{"formula": "BST50 (BaSrTi2O6)", "sg": "I4mm, no. 107", "xc": "PBEsol+U", "remark": "doubtful: it includes the strain energy of another functional's geometry", "formation energy referenced to the P4mm phases of BaTiO3 and SrTiO3 [meV per atom]": 7.532}